Calculated properties

We ran LC-ωPBE-D3(BJ)/SMD//B3LYP-D4 on the aqueous cleavage of the Si-O bond of Si(OH)-O at a corner of the cube Si8O12, whose other corners bear H (a cluster model of SiO2) by HF2⁻ (3 further explicit waters, etchant at 1 mol/L, associative path) (remark: this method missed its lab check) and found that its Gibbs energy barrier at 25 °C (largest rise from the reactants or any minimum reached first) is 59.3 kJ/mol and its log10 of the Eyring rate per bond in s⁻¹ (25 °C, 1 mol/L of etchant) is 2.4.

We ran PBE0-D3(BJ)/SMD//B3LYP-D4 on aqueous Si-Ge scission with the HF/H3O⁺ pair as the etchant (SiH3-GeH3 cluster for SiGe) (extra explicit H2O: 3, etchant: 1 mol/L, preassociated, pathway: direct, no adduct) (remark: this method missed its lab check; ωB97M-V's barriers for Ge and SiGe are far above those from measured etch rates) and found that its Gibbs energy barrier at 25 °C (largest rise from the reactants or any minimum reached first) is 121.5 kJ/mol and its log10 of the Eyring rate per bond in s⁻¹ (25 °C, 1 mol/L of preassociated etchant) is -8.5.

We ran ωB97M-V/C-PCM//B3LYP-D4 on the aqueous oxidation of the Si-H bond of Si(OH)-H on an edge of a ten-atom cage cut from silicon and capped with H, as on a (100) face (a cluster model of silicon) by H2O2 with F⁻ (1 mol dm⁻³ preassociated etchant, 3 further water molecules treated explicitly, oxidation in more than one elementary step) (remark: this method missed its lab check) and found that its Gibbs energy barrier at 25 °C (largest rise from the reactants or any minimum reached first) is 86.6 kJ/mol and its log10 of the Eyring rate per bond in s⁻¹ (25 °C, 1 mol/L of preassociated etchant) is -2.4.

When the aqueous cleavage of the Si-Si bond of SiF-Si across the dimer of a nine-atom cage cut from Si(100) and capped with H (a cluster model of silicon) by water (pure water, 3 explicit water molecules added, via the associative pathway) is calculated with ωB97M-V/SMD//B3LYP-D4 (remark: this method missed its lab check), the Gibbs energy barrier at 25 °C (largest rise from the reactants or any minimum reached first) is 76.6 kJ/mol and the log10 of the Eyring rate per bond in s⁻¹ (25 °C, in pure water) is -0.6.

When aqueous-phase scission of the silicon–oxygen bond in SiH2(GeH3)-OH (a molecular model for SiGe) by HF (3 added explicit waters, c(etchant) = 1 mol/L, along the associative path) is calculated with LC-ωPBE-D3(BJ)/SMD//B3LYP-D4 (remark: this method missed its lab check), the Gibbs energy barrier at 25 °C (largest rise from the reactants or any minimum reached first) is 57.4 kJ/mol and the log10 of the Eyring rate per bond in s⁻¹ (25 °C, 1 mol/L of etchant) is 2.7.

We ran LC-ωPBE-D3(BJ)/SMD//B3LYP-D4 on the aqueous reaction in which the HO2⁻ anion oxidizes the silicon–germanium bond of the SiGe model cluster SiH2(GeH3)-GeH3 (6 extra explicit H2O, [etchant] = 1 M, multistep oxidation pathway) (remark: this method missed its lab check; ωB97M-V's barriers for Ge and SiGe are far above those from measured etch rates) and found that its Gibbs energy barrier at 25 °C (largest rise from the reactants or any minimum reached first) is 87.3 kJ/mol and its log10 of the Eyring rate per bond in s⁻¹ (25 °C, 1 mol/L of etchant) is -2.5.

When hydrolytic cleavage of the silicon–nitrogen bond of the SiCN model compound SiF3-NHSi(CH3)3 by H3O⁺ in aqueous acid (3 additional explicit H₂O, etchant at 1 mol L⁻¹, alternative pathway (associative) rather than the lowest found) is calculated with PBE0-D3(BJ)/SMD//B3LYP-D4 (remark: this method missed its lab check; probably too high, as the hydronium must stay beside the bond; ωB97M-V's Si-N barriers are far below those from measured etch rates), the Gibbs energy barrier at 25 °C (largest rise from the reactants or any minimum reached first) is 55.8 kJ/mol.

We ran PBE0-D3(BJ)/SMD//B3LYP-D4 on the aqueous cleavage of the Si-Br bond of Si(SiH3)3-Br (a cluster model of silicon after a halogen's etch) by OH⁻ (2 further explicit waters, etchant at 1 mol/L, direct path with no adduct) (remark: this method missed its lab check; rough, as its top isn't a saddle) and found that its Gibbs energy barrier at 25 °C (largest rise from the reactants or any minimum reached first) is 40.2 kJ/mol and its log10 of the Eyring rate per bond in s⁻¹ (25 °C, 1 mol/L of etchant) is 5.8.

When the aqueous cleavage of the Cd-S bond of Cd(OH)(H2O)2-SH (a cluster model of CdS) by water (3 further explicit waters, in pure water, hydrolysis) is calculated with PBE0-D3(BJ)/SMD//B3LYP-D4 (remark: this method missed its lab check; the metal has fewer neighbors than in many solids, so may react far more easily than its film; the metal may hold too few waters; ωB97M-V's barriers on metals are below measured ones), the Gibbs energy barrier at 25 °C (largest rise from the reactants or any minimum reached first) is 69.3 kJ/mol and the log10 of the Eyring rate per bond in s⁻¹ (25 °C, in pure water) is 0.7.

We ran r2SCAN-D4/SMD//B3LYP-D4 on hydrolytic cleavage of the silicon–oxygen bond of the SiGe model compound SiH2(GeH3)-OH by H3O⁺ in aqueous acid (3 added explicit waters, c(etchant) = 1 mol/L, along the associative path) (remark: this method missed its lab check; probably too high, as the hydronium must stay beside the bond) and found that its Gibbs energy barrier at 25 °C (largest rise from the reactants or any minimum reached first) is 50.0 kJ/mol and its log10 of the Eyring rate per bond in s⁻¹ (25 °C, 1 mol/L of etchant) is 4.0.

When Si–Ge bond cleavage in Si(GeH3)3-GeH3 (a cluster model of SiGe) by aqueous F⁻ in the presence of NH4⁺ (3 more waters included explicitly, 1 mol dm⁻³ etchant with its components already associated, proceeds associatively) is calculated with ωB97M-V/C-PCM//B3LYP-D4 (remark: this method missed its lab check; ωB97M-V's barriers for Ge and SiGe are far above those from measured etch rates), the Gibbs energy barrier at 25 °C (largest rise from the reactants or any minimum reached first) is 116.0 kJ/mol and the log10 of the Eyring rate per bond in s⁻¹ (25 °C, 1 mol/L of preassociated etchant) is -7.5.

When H3O⁺-assisted hydrolysis of Si(OH)3–CH3 (a cluster mimicking low-k organosilica) at the Si–C bond in water (1 further explicit water, etchant at 1 mol/L, dissociative path) is calculated with ωB97M-V/C-PCM//B3LYP-D4 (remark: this method missed its lab check; with so few waters the barrier may be far off), the Gibbs energy barrier at 25 °C (largest rise from the reactants or any minimum reached first) is 151.0 kJ/mol and the log10 of the Eyring rate per bond in s⁻¹ (25 °C, 1 mol/L of etchant) is -13.7.

When the aqueous oxidation of the Si-Si bond of Si(OH)2-Si on an edge of a ten-atom cage cut from silicon and capped with H, as on a (100) face (a cluster model of silicon) by H2O2 with F⁻ (3 further explicit waters, etchant at 1 mol/L, its parts already together, an alternative to the lowest path found, multistep oxidation) is calculated with ωB97M-V/C-PCM//B3LYP-D4 (remark: this method missed its lab check), the Gibbs energy barrier at 25 °C (largest rise from the reactants or any minimum reached first) is 58.9 kJ/mol.

We ran PBE0-D3(BJ)/SMD//B3LYP-D4 on the aqueous cleavage of the Ta-O bond of TaO(OH)2-OTaO(OH)2 (a cluster model of Ta2O5) by F⁻ (2 further explicit waters, etchant at 1 mol/L, a path on which the metal first binds the new group) (remark: this method missed its lab check; rough, as its top isn't a saddle; the metal has fewer neighbors than in many solids, so may react far more easily than its film; the metal may hold too few waters; ωB97M-V's barriers on metals are below measured ones; forms with a further bridge, which can be much lower, were left out) and found that its Gibbs energy barrier at 25 °C (largest rise from the reactants or any minimum reached first) is 36.3 kJ/mol and its log10 of the Eyring rate per bond in s⁻¹ (25 °C, 1 mol/L of etchant) is 6.4.

When Sn–O bond cleavage in Sn(OH)3-OSn(OH)3 (a cluster model of SnO2) by H2O2 in aqueous solution with the reagent's O–O bond left intact (1 M etchant, 3 more waters treated explicitly, bond from the metal to the incoming group forms first) is calculated with r2SCAN-D4/SMD//B3LYP-D4 (remark: this method missed its lab check; the metal has fewer neighbors than in many solids, so may react far more easily than its film; the metal may hold too few waters; ωB97M-V's barriers on metals are below measured ones; forms with a further bridge, which can be much lower, were left out), the Gibbs energy barrier at 25 °C (largest rise from the reactants or any minimum reached first) is 39.8 kJ/mol and the log10 of the Eyring rate per bond in s⁻¹ (25 °C, 1 mol/L of etchant) is 5.8.

We ran r2SCAN-D4/SMD//B3LYP-D4 on the aqueous cleavage of the Si-H bond of Si(OH)-H on an edge of a ten-atom cage cut from silicon and capped with H, as on a (100) face (a cluster model of silicon) by OH⁻ with N(CH3)4⁺ (3 more waters included explicitly, 1 mol dm⁻³ etchant with its components already associated, proceeds associatively) (remark: this method missed its lab check) and found that its Gibbs energy barrier at 25 °C (largest rise from the reactants or any minimum reached first) is 57.6 kJ/mol and its log10 of the Eyring rate per bond in s⁻¹ (25 °C, 1 mol/L of preassociated etchant) is 2.7.

When aqueous-phase scission of the gallium–phosphorus bond in Ga(OH)2(H2O)-PH2 (a molecular model for GaP) by H3PO4 (1 M etchant, 4 more waters treated explicitly, bond from the metal to the incoming group forms first) is calculated with r2SCAN-D4/SMD//B3LYP-D4 (remark: this method missed its lab check; the metal has fewer neighbors than in many solids, so may react far more easily than its film; the metal may hold too few waters; ωB97M-V's barriers on metals are below measured ones), the Gibbs energy barrier at 25 °C (largest rise from the reactants or any minimum reached first) is 52.0 kJ/mol and the log10 of the Eyring rate per bond in s⁻¹ (25 °C, 1 mol/L of etchant) is 3.7.

We ran ωB97M-V/C-PCM//B3LYP-D4 on the aqueous cleavage of the Si-N bond of Si(NH2)(OH)2-NH2 (a cluster model of silicon nitride) by H2PO4⁻ (3 further explicit waters, etchant at 1 mol/L, associative path) (remark: this method missed its lab check; ωB97M-V's Si-N barriers are far below those from measured etch rates) and found that its Gibbs energy barrier at 25 °C (largest rise from the reactants or any minimum reached first) is 39.2 kJ/mol and its log10 of the Eyring rate per bond in s⁻¹ (25 °C, 1 mol/L of etchant) is 5.9.

When aqueous HO2⁻ oxidation of Si–H in SiH2(NH2)-H, a hydrogen-rich nitride or polysilazane cluster model (3 extra explicit H2O, [etchant] = 1 M, multistep oxidation pathway) is calculated with ωB97M-V/SMD//B3LYP-D4 (remark: this method missed its lab check; probably overstates the barrier, as another protonated group would leave first; probably too high, as this functional overestimates saddles with a long O-O bond), the Gibbs energy barrier at 25 °C (largest rise from the reactants or any minimum reached first) is 73.8 kJ/mol, the log10 of the Eyring rate per bond in s⁻¹ (25 °C, 1 mol/L of etchant) is -0.1 and the log10 of the second-order Eyring rate constant per bond in L mol⁻¹ s⁻¹ (25 °C, dilute limit) is 3.7.

We ran r2SCAN-D4/SMD//B3LYP-D4 on aqueous-phase scission of the silicon–germanium bond in Si(GeH3)(OH)2-GeH3 (a molecular model for SiGe) by the OH⁻ ion (4 added explicit waters, c(etchant) = 1 mol/L, along the associative path) (remark: this method missed its lab check; ωB97M-V's barriers for Ge and SiGe are far above those from measured etch rates) and found that its Gibbs energy barrier at 25 °C (largest rise from the reactants or any minimum reached first) is 57.3 kJ/mol and its log10 of the Eyring rate per bond in s⁻¹ (25 °C, 1 mol/L of etchant) is 2.8.

When the HO2⁻(aq) oxidation of the Si–C bond of the SiC or SiCO cluster model SiF3–CH2SiH3 (3 extra explicit H2O, [etchant] = 1 M, multistep oxidation pathway) is calculated with DLPNO-CCSD(T)/CBS//B3LYP-D4 plus ωB97M-V/SMD solvation (remark: this method missed its lab check), the Gibbs energy barrier at 25 °C (largest rise from the reactants or any minimum reached first, even off the path) is 129.5 kJ/mol and the log10 of the Eyring rate per bond in s⁻¹ (25 °C, 1 mol/L of etchant) is -9.9.

We ran r2SCAN-D4/SMD//B3LYP-D4 on the aqueous cleavage of the Sn-O bond of SnF3-OSn(OH)3 (a cluster model of SnO2) by H3PO4 (3 further explicit waters, etchant at 1 mol/L, an alternative to the lowest path found, a path on which the metal first binds the new group) (remark: this method missed its lab check; rough, as a constrained structure stands in for a saddle; the metal has fewer neighbors than in many solids, so may react far more easily than its film; the metal may hold too few waters; ωB97M-V's barriers on metals are below measured ones; forms with a further bridge, which can be much lower, were left out) and found that its Gibbs energy barrier at 25 °C (largest rise from the reactants or any minimum reached first) is 70.5 kJ/mol.

When the aqueous cleavage of the Si-Sb bond of SiH2(OH)-SbH2 (a cluster model of antimony-doped silicon) by HF with H3O⁺ (3 extra explicit H2O, [preassociated etchant] = 1 M, associative alternative to the lowest-energy path found) is calculated with ωB97M-V/C-PCM//B3LYP-D4 (remark: this method missed its lab check), the Gibbs energy barrier at 25 °C (largest rise from the reactants or any minimum reached first) is 89.6 kJ/mol.

When the aqueous cleavage of the Si-Si bond of SiH3-SiH3 (a cluster model of silicon) by water (6 further explicit waters, in pure water, associative path) is calculated with r2SCAN-D4/SMD//B3LYP-D4 (remark: this method missed its lab check), the Gibbs energy barrier at 25 °C (largest rise from the reactants or any minimum reached first) is 113.6 kJ/mol and the log10 of the Eyring rate per bond in s⁻¹ (25 °C, in pure water) is -7.1.